Simulation summary

We ran HSE06 on r²SCAN+rVV10 geometries on Zn/O co-substituted wurtzite AlN (8.33% of cation sites Zn, 8.33% of anion sites O) (stress-free, one quasi-random Al44Zn4N44O4 cell) (remark: this method missed its lab check) and found that its calculated band gap (counting any defect levels) is 4.88 eV. When B-doped wurtzite GaN with B on 16.7% of cation sites ((0001) film at -1% biaxial strain, one quasi-random Ga40B8N48 cell) is calculated with HSE06 on r²SCAN+rVV10 geometries (remark: this method missed its lab check), the calculated band gap (counting any defect levels) is 3.66 eV. When La-doped ferroelectric HfO<sub>2</sub> (Pca21, 6.25% cation substitution, 1.56% of O sites vacant for charge compensation) with dopants filling adjacent (001) cation planes one after another (stress-free, Hf30La2O63 cell) is calculated with HSE06 on r²SCAN+rVV10 geometries (remark: not checked against measurements), the calculated band gap (counting any defect levels) is 4.76 eV. When Ba-substituted perovskite SrTiO<sub>3</sub> (1 Ba on Sr sites per 4 formula units) ((001) film clamped to the lattice of SrMoO3, space group Pmm2) is calculated with PBEsol (remark: not checked against measurements; for one orientation of the dopants; its symmetry isn't settled), the calculated band gap is 2.04 eV. When wz-AlN:Mg,Ti with 8.33% Mg and 8.33% Ti as percentages of all cation sites ((0001) film at +2% biaxial strain, one quasi-random Al40Mg4Ti4N48 cell) is calculated with HSE06 on r²SCAN+rVV10 geometries (remark: this method missed its lab check), the calculated band gap (counting any defect levels) is 3.09 eV. We ran HSE06 on r²SCAN+rVV10 geometries on ML SnS (SnS structure) (relaxed from a polar start) (remark: not checked against measurements) and found that its calculated band gap is 2.21 eV. When Ga-substituted rutile TiO<sub>2</sub> with interstitial hydrogen (16-f.u. supercell, 1 Ga_Ti, 1 H_i) (lowest arrangement found, stress-free, space group P1) is calculated with HSE06 on r²SCAN+rVV10 geometries (remark: not checked against measurements; the rutile cell can't hold a distortion that may lower it), the calculated band gap is 3.50 eV. We ran HSE06 on vacancy-compensated Pb-doped ZrO<sub>2</sub> (monoclinic, P21/c) with 3.12% Pb on cation sites and 1.56% vacancies on O sites (stress-free, one quasi-random Zr31PbO63 cell) (remark: not checked against measurements) and found that its calculated band gap (counting any defect levels) is 4.03 eV.